compound, space group, theory, calculated band gap [eV]
Zn2Cd4SeTe5, No. 156, HSE, 1.35